YSeO<sub>3</sub>F [P2<sub>1</sub>/m, no. 11], +1.5% uniaxial strain parallel to [100] by DFT (r2SCAN) => theoretical minimum vertical band gap 4.561 eV